We ran PBEsol on Rh8Al5Ga3 in R3 and found that its lowest q = 0 optical phonon frequency ν_opt (minus sign if imaginary) is 121.3 1/cm.
When ordered LaAs0.8P0.2 in I4/mmm is calculated with PET-OMat-S (machine-learned potential), the lowest q = 0 optical phonon frequency ν_opt (minus sign if imaginary) is 42.70 1/cm.
When WTa4C5 in R3m is calculated with PET-OMAD-S (machine-learned potential) (remark: doubtful: it relaxed to a cell whose proportions differ from the given one's by over 8%), the lowest q = 0 optical phonon frequency ν_opt (minus sign if imaginary) is 53.08 1/cm.
When C18H14O2Te2 in P-1 is calculated with rVV10, the lowest q = 0 optical phonon frequency ν_opt (minus sign if imaginary) is 31.87 1/cm.
We ran PBEsol on ScNbO4 in Cmmm and found that its lowest q = 0 optical phonon frequency ν_opt (minus sign if imaginary) is -113.1 1/cm, its orientationally averaged electronic relative permittivity εr,∞ is 5.827 and its n_avg (long-wavelength limit, mean over directions) is 2.414.
We ran PBEsol on LuHfZr2N4 in P2/m and found that its lowest q = 0 optical phonon frequency ν_opt (minus sign if imaginary) is 124.7 1/cm.
We ran PET-OMat-S (machine-learned potential) on Na2CdMnCl6 in R3 and found that its lowest q = 0 optical phonon frequency ν_opt (minus sign if imaginary) is 72.54 1/cm.
We ran r²SCAN on AlYZn2 in Fm-3m and found that its lowest q = 0 optical phonon frequency ν_opt (minus sign if imaginary) is 134.1 1/cm.
When Sr3Mg2Li2As4 in P-3m1 is calculated with PET-OMat-S+D3(BJ) (machine-learned potential), the lowest q = 0 optical phonon frequency ν_opt (minus sign if imaginary) is 62.76 1/cm.
When trizinc dinitride (Zn3N2) in R-3c is calculated with PET-OMat-S (machine-learned potential), the lowest q = 0 optical phonon frequency ν_opt (minus sign if imaginary) is 74.53 1/cm.
We ran SevenNet-0 (machine-learned potential) on PtGe4 in P3121 and found that its lowest q = 0 optical phonon frequency ν_opt (minus sign if imaginary) is 53.34 1/cm.
We ran PBEsol on ordered AuInS1.5Te0.5 in C2 and found that its lowest q = 0 optical phonon frequency ν_opt (minus sign if imaginary) is 36.03 1/cm.
We ran SevenNet-0+D3(BJ) (machine-learned potential) on ordered Hf0.5Zr0.5S1.5Se0.5 in Pm and found that its lowest q = 0 optical phonon frequency ν_opt (minus sign if imaginary) is 66.60 1/cm.
When Sr2PtLi in R3m is calculated with PBEsol, the lowest q = 0 optical phonon frequency ν_opt (minus sign if imaginary) is 71.58 1/cm.
When Pt3Zn4 in R-3m is calculated with SevenNet-l3i5 (machine-learned potential), the lowest q = 0 optical phonon frequency ν_opt (minus sign if imaginary) is 48.85 1/cm.
We ran PET-MAD-S 1.6 (machine-learned potential) on Ca3Mg6BiSb2As3 in P31m and found that its lowest q = 0 optical phonon frequency ν_opt (minus sign if imaginary) is 74.59 1/cm.